Formula	Space group	System	Functional	Remark	Result
uncovered (0001) face of ruthenium	-	N atom (bonded to 2 C and Si, and to Ru of the surface) of intact adsorbed SiMe3(NMe2), coverage 0.99 per nm²	RPBE ΔSCF on r2SCAN+rVV10 geometries	its lab check passed, but had no case like this	N 1s core-electron binding energy (CEBE) from E$_F$ on a scale anchored to one measured line 399.36 eV
pair of neutral C and Ni atoms in vacuum	-	lowest electronic state found, relative to the separate atoms	scalar-relativistic Hartree-Fock	not checked against measurements	interaction potential at an internuclear distance of 1.4 Å 3.299 eV
gaseous AlH(NHMe)	-	name: hydrido(methylamido)aluminium	r2SCAN-D4//ωB97X-D3(BJ)	not checked against measurements	vertical ionization energy 7.72 eV; adiabatic ionisation potential (AIP) 6.92 eV; vertical electron affinity EA_v 0.50 eV; adiabatic electron affinity E$_{ea}$ 0.86 eV; vertical photodetachment energy of the anion 1.12 eV
TiSi$_2$	Fddd, no. 70	unsupported Ø 0.81 nm nanowire with [010] axial orientation, made, with a the shortest axis and c the longest, 30 atoms per repeat, as Ti10Si20, 300 K, current along the wire	r2SCAN	not checked against measurements; partly reconstructed from the ideal cut; magnetic here, unlike the bulk, perhaps spuriously; functionals differ widely on its moments	ballistic conductance 1.42 G₀; ballistic conductance per unit cross-sectional area 0.216 ×10¹⁵ S/m²; ballistic conductance per unit area normalised by its bulk value 0.363; conductivity ratio σ/σ$_{bulk}$ assuming equal, constant relaxation times 0.161; majority-spin fraction of the ballistic conductance 33 %